Simulation summary

At the PBEsol level, Ni incorporated on the Pt sublattice (NiPt) in Cr3Si-type PtNb₃ (12.5% Ni) (remark: doubtful: the average over energy may be far from the value at the Fermi level itself, and can even change the other way) shows an electronic DOS in a window of about ±0.4 eV centered on the Fermi energy of 1.094 states/eV per atom.